Computed values

According to DFT-r2SCAN, BaMn2Ge2O7 (Cmcm) has a formation energy of -2.15 eV atom⁻¹.